DFT results

Ag₂Au₅Pd₂, (001) film, about 8 Å thick (on the ordered crystal's own axes) | optPBE-vdW | WF 5.03 eV
SnPb₄Se₂Te₃ (C2/m) | PBEsol (remark: doubtful: it relaxed to a cell whose proportions differ from the given one's by over 8%) | bulk modulus B_0 48 GPa
(0001)-oriented CoFe₂Mn₂ surface (R-3m), 9.9 Å film | r²SCAN | WF 5.32 eV
ordered Zr₀.₆₂₅Ti₀.₃₇₅Se (Cm) | r²SCAN | average distance from Ti to its 8 nearest neighbors 2.807 Å | average distance from Zr to its 8 nearest neighbors 2.836 Å
AlInTiHf (I4/mmm) | PET-OMAD-S (machine-learned potential) | bulk modulus B_0 104 GPa
(11-20)-oriented InZr₄SiC₂ surface (P-6m2), 5.0 Å film | HSE06 | calculated band gap 0.00 eV
(110)-oriented IrTiO₄ surface (I4₁md), 4.6 Å film | r2SCAN+rVV10 | WF 6.48 eV
Sc₃AsTe₃ (P2₁/m), Sb_As, 1 in 4 | HSE06 | density of electronic states g(E) within roughly 0.4 eV on either side of the Fermi level 0.090 states/eV per atom